Computed values

CH4 adsorbed on the hydroxylated (-111) surface of monoclinic HfO2 carrying 2.3 terminal OH, 2.3 bridging OH and 2.3 H2O per nm², coverage 0.76 × 10¹⁴ cm⁻², molecular state | r2SCAN+rVV10 | d_min(H_ads···Hf_surf), nonbonded 2.77 Å | largest change in C-H bond length on adsorption 0.007 Å